DFT results

ωB97M-V//ωB97X-D3(BJ) gives the gas-phase DEA channel RuH(PF₃)₄ + e⁻ → RuH(PF₃)₃ + PF₃⁻ (remark: not checked against measurements) a reaction threshold energy from thermochemistry at 0 K of 2.10 eV.